DFT results

ωB97M-V/SMD//B3LYP-D4 with no outer waters predicts that aqueous-phase [Pt(C2O4)(H2O)2] (square planar, singlet, ligand bound by 2 carboxyl O; ligand, in any protonation state: oxalate) has a WBI_min(Pt–O_carboxyl) of 0.44, a max WBI(Pt–O_carboxyl) of 0.45 and a WBI for the Pt–O_water bond of 0.32.